low-density a-InGaZnO4 (ρ = 5.24 g/cm³), O atom (bonded to 1 In, 1 Ga and 1 Zn at 1.79 to 2.11 Å), non-defective cell, melt-quench realization 7 by LAK on r2SCAN geometries (remark: such values missed their lab check; a learned potential made the glass) -> NQCC C_Q for ¹⁷O 5.18 MHz
amorphous oxide with a metal composition of In:Ga:Zn = 5:1:3, O atom (bonded to 2 In and 2 Zn; 3.97 Å from the defect) at interstitial H (charge -1; as a hydroxyl; nearest metals Zn at 2.4 Å, In at 2.6 Å, Zn at 2.6 Å, In at 2.7 Å and Zn at 2.9 Å) by HSE06 on r2SCAN geometries (remark: such values missed their lab check; a learned potential made the glass; it may ionize in a larger cell; metals trap two of the electrons, and in HSE06 such forms are almost never as stable as charge +1; includes a lasting rearrangement of the glass) -> NQCC C_Q for ¹⁷O 1.76 MHz